Computed values

Compound & Space group & Case & Theory & Remark & Result \\
\hline
reactant complex of the gas-phase oxidative addition Rh(C2H4)Cp + NH3 → RhH(C2H4)(NH2)Cp & - & spin multiplicity 1 & ωB97X-D3(BJ) & - & ΔS with respect to the free reactants at 298 K and 1 bar -148.1 J/(mol K); net charge of the first reactant fragment from Hirshfeld population analysis -0.22 e \\
YAl3N4 & Cm & gallium replacing yttrium (Ga_Y), ordered alloy & DD-RSH-CAM & - & (+1/0) charge transition level above the VBM 0.75 eV; (+1/0) charge transition level below the CBM 3.52 eV \\
clean (111) surface of copper & - & band of the antisymmetric C-H stretch of CH3 bonded to C (mixed with the antisymmetric C-H stretch of CH2 bonded to C and S; the lower in wavenumber of 2 such; one mode per cell) at the reacting site after the step EtSH → SEt* + H* (EtSH dissociates at a bond to H), cell area 0.9 nm² & PBEsol & the product may have lower forms & bond length averaged over the stretching bonds 1.105 angstrom \\
titanium vacancy in amorphous TiSi & - & site-averaged & r2SCAN & not checked against measurements; a learned potential made the glass; sites were chosen for an easy hop of the host's atom & Ti vacancy formation energy, bulk titanium reference 2.31 eV \\